Simulation summary

r2SCAN+rVV10 gives Hf3TeSe5 (P31m) a magnetic moment per atom of 0.0 μB/atom.